formula  symmetry  system  expt.  functional  remark  surface energy [J/m²]
GeSi2C2Sn(0 1 0) surface  Cm, monoclinic  film thickness 5.2 Å  -  PBE  -  1.28
TiHfN2(0 1 0) surface  C2/m, monoclinic  film thickness 7.7 Å  -  r2SCAN  doubtful: it includes the strain energy of another functional's geometry  2.97
B1 HfN(1 1 0) surface  -  film thickness 7.9 Å  -  MACE-MPA-0 (machine-learned potential)  -  2.38
LiSi2N3  Cmc21  (110) surface, 9.1 Å film  -  PET-OMat-S (machine-learned potential)  -  1.63
PbCdMg10(10-10) surface  P-62m, hexagonal  film thickness 9.5 Å  -  PBEsol  -  0.75
Ni6Fe(1 0 0) surface  C2/m, monoclinic  film thickness 4.1 Å  -  PBE  -  2.17
wurtzite MgTe(11-20) surface  -  film thickness 11.5 Å  -  r2SCAN+D4  doubtful: it includes the strain energy of another functional's geometry  0.42
In3NAs2(1 0 0) surface  Imm2, orthorhombic  film thickness 6.0 Å  -  PBE  doubtful: it includes the strain energy of another functional's geometry  0.52
Ti2AlN  P63/mmc  (11-20) surface, 4.4 Å film  -  MACE-MPA-0 (machine-learned potential)  -  2.17
Y3Si2I(11-20) surface  P-3m1, trigonal  film thickness 6.2 Å  -  PBEsol  -  1.29
Al2CoRh(1 1 0) surface  P4/mmm, tetragonal  film thickness 6.2 Å  -  PET-OMat-S (machine-learned potential)  -  1.91
InGaAlAs3  Imm2  (010) surface, 6.2 Å film  -  PBE  doubtful: it includes the strain energy of another functional's geometry  0.60
CoNiO2(11-20) surface  R-3m, rhombohedral  film thickness 8.3 Å  -  PBE  doubtful: it includes the strain energy of another functional's geometry  1.33
PtNiSi2  Pmc21  (010) surface, 17.6 Å film  -  SevenNet-l3i5 (machine-learned potential)  -  1.83
Ta2Si(1 0 1) surface  I4/mcm, tetragonal  film thickness 3.9 Å  -  MACE-MPA-0 (machine-learned potential)  -  2.44
MoZrN2(11-20) surface  P-6m2, hexagonal  film thickness 5.9 Å  -  LDA  doubtful: it includes the strain energy of another functional's geometry  2.56
D022 Al3Nb(1 0 0) surface  I4/mmm, tetragonal  film thickness 5.8 Å  -  PBEsol  -  2.20
ReSTe(0 0 1) surface  F-43m, cubic  film thickness 5.1 Å  -  LDA  doubtful: it includes the strain energy of another functional's geometry  0.86
CuPt-ordered In2AsSb  R3m  (11-20) surface, 4.5 Å film  -  PBE  doubtful: it includes the strain energy of another functional's geometry  0.32
Cd2CaAs2(11-20) surface  P-3m1, trigonal  film thickness 8.7 Å  -  PET-MAD-S 1.6+D3(BJ) (machine-learned potential)  -  0.93
ε-Lu2S3(0001) surface  -  film thickness 12.0 Å  -  PBEsol  -  0.29
NbTaC2(11-20) surface  P-6m2, hexagonal  film thickness 4.5 Å  -  PET-OMat-S (machine-learned potential)  -  2.36
NbP  P-6m2  (11-20) surface, 8.2 Å film  -  r2SCAN  -  2.46
orthorhombic CrAs(0 1 0) surface  -  film thickness 3.6 Å  -  r2SCAN  doubtful: it includes the strain energy of another functional's geometry  0.72
NbTiBa2S6(10-10) surface  P-3m1, trigonal  film thickness 11.7 Å  -  WC  doubtful: it includes the strain energy of another functional's geometry  0.34
AlGaLa2O6(1 0 0) surface  I4/m, tetragonal  film thickness 5.4 Å  -  PBEsol  -  1.11
TiHfO4(0 0 1) surface  P2/c, monoclinic  film thickness 5.1 Å  -  PBEsol  -  1.17
Fe  Fm-3m  (001) surface, 9.1 Å film  Fe (phase not stated): mean surface energy 2.08 J/m² (at melting point)  MEAM (force field)  -  2.35
Ga3NAs2(1 0 0) surface  Imm2, orthorhombic  film thickness 7.6 Å  -  r2SCAN  doubtful: it includes the strain energy of another functional's geometry  0.61
FeCo(1 0 0) surface  Cmmm, orthorhombic  film thickness 8.3 Å  -  SevenNet-0 (machine-learned potential)  -  2.70
fcc Sc(1 1 1) surface  -  film thickness 8.1 Å  -  PBE  -  1.19
Pd5PtSi3(0 1 0) surface  Amm2, orthorhombic  film thickness 11.2 Å  -  PBE  -  1.38